amorphous HfO₂ bearing 6.7 fluorine atoms per square nanometer, reaction [C2H6N]* + MoO2Cl2 → Cl* + [C2H6N]MoO2Cl at a full inhibitor layer of (dimethylamino)trimethylsilane (bound by SiMe3(NMe2) + F* → C2H6N* + SiC3H9F; 2.5 per nm²), less one molecule per cell,, cell footprint 1.19 nm², gas pressure set to 10 Pa
functional: transition-state theory on HSE06-D3(BJ)//r²SCAN+rVV10
remark: not checked against measurements; one patch of a glass that a learned potential made; other bonds change too; the slab has a lower form; with estimated vibrations
log10 of the net turnover frequency in s⁻¹ at 250 °C, neglecting competing reactions: -9.0
log10 of the net turnover frequency in s⁻¹ at 400 °C, neglecting competing reactions: -7.1
log10 of the net turnover frequency in s⁻¹ at 550 °C, neglecting competing reactions: -5.9

bare Ru(0001), reaction Cu(hfac)2 → C10HCuF12O4* + H* (by C-H scission; Cu(hfac)2 = bis(hexafluoroacetylacetonato)copper), 1.57 nm² cell
functional: RPBE//r²SCAN+rVV10
remark: not checked against measurements
reaction energy from the separated reactants to the adsorbed products: -0.03 eV

bare TiN(100) slab, reaction [C8H18O3P]* + Mo(CO)6 → [C8H18O3P]Mo(CO)5* + CO at a full inhibitor layer of octylphosphonic acid (bound by OctPO3H2 → PC8H18O3* + ½ H2; 5.0 per nm²), less one molecule per cell,, 1.78 nm² periodic slab model
functional: rev-vdW-DF2//r²SCAN+rVV10
remark: not checked against measurements; from a constrained structure, not a true saddle
apparent activation energy relative to the separated reactants: 3.38 eV
reaction barrier from the adsorbed state: 3.82 eV

amorphous Si3N4 with 4.3 NH2 and 4.3 NH per nm², reaction N-H* + Hf(NMe2)4 → N-Hf(NMe2)3* + HNMe2 (Hf(NMe2)4 = tetrakis(dimethylamido)hafnium) at a full inhibitor layer of pinacolborane (bound by HBpin + H* → BC6H12O2* + H2; 1.7 per nm²), 1.16 nm² cell, gas at 10 Pa
functional: transition-state theory on rev-vdW-DF2//r²SCAN+rVV10
remark: not checked against measurements; its edge-sharing tetrahedra may be unusually reactive; one patch of a glass that a learned potential made; the slab has a lower form; with estimated vibrations
Arrhenius parameter E_a for the rate constant from the adsorbed state at 250 °C: 1.61 eV
log10 of the forward rate constant from the adsorbed state (s⁻¹) at 250 °C: -8.5
log10 of the rate constant of the reverse reaction in s⁻¹ at 250 °C: 10.9
log10 of the reactive sticking probability at 250 °C: -21.5

Si(110) surface with each topmost Si atom capped by one hydrogen atom, reaction MoOCl4 → MoOCl3* + Cl* (opening one of the surface's Si-Si bonds), 1.25 nm² periodic slab model
functional: optB88-vdW//r²SCAN+rVV10
remark: not checked against measurements; a structure isn't fully relaxed; the path runs on past a lower product
reaction energy from the separated reactants to the adsorbed products: 0.32 eV

θ-phase TaN(0001) capped by one monolayer of NH in the next N positions, (dimethylamino)trimethylsilane adsorbed, 0.89 nm² periodic slab model
functional: optB88-vdW//r²SCAN+rVV10
remark: not checked against measurements; a structure isn't fully relaxed; its electronic state is in doubt
E_ads of the molecule (negative = bound): -0.77 eV

amorphous SiO2 with 4.1 OH per nm², carrying the product of O-H* + Mo(MeCp)(CO)2(NO) → O-Mo(CO)2(NO)* + MeCpH, reaction Mo(CO)2(NO)* + H2 → Mo(CO)(NO)(H2)* + CO, cell footprint 1.45 nm², gas pressure set to 10 Pa
functional: transition-state theory on r²SCAN+rVV10
remark: not checked against measurements; one patch of a glass that a learned potential made; the saddle may be that of another motion; the slab has a lower form
Arrhenius parameter E_a for the rate constant from the adsorbed state at 250 °C: 1.60 eV
log10 of the attempt frequency for reaction from the adsorbed state in s⁻¹ at 250 °C: 13.2
log10 of the forward rate constant from the adsorbed state (s⁻¹) at 250 °C: -2.2
log10 of the rate constant of the reverse reaction in s⁻¹ at 250 °C: 11.5
log10 of the reactive sticking probability at 250 °C: -15.1

clean tungsten (110) surface, reaction [C6H5N]H* + Ta(NtBu)(NMe2)3 → [C6H5N]Ta(NtBu)(NMe2)2* + HNMe2 (Ta(NtBu)(NMe2)3 = (tert-butylimido)tris(dimethylamido)tantalum) at a full inhibitor layer of aniline (bound by aniline → C6H6N* + ½ H2; 2.7 per nm²), less one molecule per cell,, cell footprint 1.48 nm², gas pressure set to 10 Pa
functional: transition-state theory on optB88-vdW//r²SCAN+rVV10
remark: not checked against measurements; from a constrained structure, not a true saddle; its electronic state is in doubt; with estimated vibrations
log10 of the net turnover frequency in s⁻¹ at 150 °C, neglecting competing reactions: 0.5
log10 of the net turnover frequency in s⁻¹ at 250 °C, neglecting competing reactions: -0.9
log10 of the net turnover frequency in s⁻¹ at 350 °C, neglecting competing reactions: -1.8

amorphous Al₂O₃ surface with an OH density of 7.2 nm⁻², reaction [C6H6N]* + WOCl4 → Cl* + [C6H6N]WOCl3 at a full inhibitor layer of aniline (bound by aniline + OH* → C6H6N* + H2O; 4.5 per nm²), less one molecule per cell,, 1.11 nm² periodic slab model
functional: optB88-vdW//r²SCAN+rVV10
remark: not checked against measurements; from a constrained structure, not a true saddle; one patch of a glass that a learned potential made; the slab has a lower form
apparent activation energy relative to the separated reactants: 0.11 eV
reaction barrier from the adsorbed state: 1.02 eV

amorphous WO₃ with 4.1 OH/nm² (model of the native oxide on W), bis(ethylcyclopentadienyl)ruthenium adsorbed on a full inhibitor layer of 3-hexyne (bound by hexyne + H* → C6H11*; 2.7 per nm²), less one molecule per cell,, 1.46 nm² periodic slab model
functional: r²SCAN+rVV10
remark: not checked against measurements; one patch of a glass that a learned potential made
E_ads of the molecule (negative = bound): -0.95 eV

clean copper (111) surface, reaction Ru(EtCp)2 → C14H17Ru* + H* (by C-H scission; Ru(EtCp)2 = bis(ethylcyclopentadienyl)ruthenium) at a full inhibitor layer of p-toluidine (bound by toluidine → C7H8N* + ½ H2; 4.0 per nm²), less one molecule per cell,, cell footprint 1.48 nm², gas pressure set to 10 Pa
functional: transition-state theory on optB88-vdW//r²SCAN+rVV10
remark: not checked against measurements; an unconfirmed saddle; the inhibitors move aside, over an unknown barrier; with estimated vibrations
Arrhenius parameter E_a for the rate constant from the adsorbed state at 250 °C: 0.92 eV
log10 of the forward rate constant from the adsorbed state (s⁻¹) at 250 °C: 5.0
log10 of the rate constant of the reverse reaction in s⁻¹ at 250 °C: 8.5
log10 of the reactive sticking probability at 250 °C: -4.5

(110)-oriented Mo with a (2×1) superstructure of O in threefold hollows (one O per two surface Mo atoms), reaction MoF6 → MoF5* + F*, 1.12 nm² periodic slab model
functional: rev-vdW-DF2//r²SCAN+rVV10
remark: r2SCAN+rVV10 missed its lab check on barriers; from a constrained structure, not a true saddle; its electronic state is in doubt
apparent activation energy relative to the separated reactants: -1.00 eV

wurtzite CoO(0001) with 5.7 bridging OH per nm² (a model of cobalt's native oxide), carrying the product of O-H* + Mo(NtBu)2(NMe2)2 → O-Mo(NtBu)2(NMe2)* + HNMe2, reaction Mo(NtBu)2(NMe2)* + H2 → MoH(NtBu)2* + HNMe2, 1.40 nm² cell
functional: r²SCAN+rVV10
remark: the reference surface relaxed to a lower form
zero-point energy of the transition state less that of the separated reactants: 0.12 eV

(0001)-oriented wurtzite ZnO with a hydroxyl-terminated surface carrying 5.6 bridged OH groups/nm², reaction MoCl5 → MoCl4* + Cl* at a full inhibitor layer of (dimethylamino)trimethylsilane (bound by SiMe3(NMe2) + H* → SiC3H9* + C2H7N; 2.8 per nm²), 1.44 nm² periodic slab model
functional: optB88-vdW//r²SCAN+rVV10
remark: not checked against measurements; in the adsorbed product the ligand only bridges to the surface; the polar slab has an unscreened field
reaction energy from the separated reactants to the adsorbed products: -0.26 eV